{"compound": "rhombohedral LiAuTa2O6", "space_group": "R3, No. 146", "method": "DFT-PBEsol", "electron effective mass [mₑ]": 0.84}
{"compound": "InPb", "space_group": "Pm-3m", "method": "DFT-r2SCAN", "atomic volume [Å^3/atom]": 28.8}
{"compound": "monoclinic Sn2S3Se", "space_group": "Cm, No. 8", "system": "Cm configuration, 33% heteroatomic pairs", "method": "HSE06+D3(BJ)", "remark": "doubtful: it includes the strain energy of another functional's geometry", "E_rel (reference: Cm ordering, 38% unlike pairs) [meV atom⁻¹]": -0.639}
{"compound": "hexagonal close-packed Li", "system": "ε_[11-20] = +1%, uniaxial", "method": "DFT-PBE", "remark": "without LO-TO splitting", "maximum zone-center phonon frequency (no LO-TO splitting) [cm-1]": 302}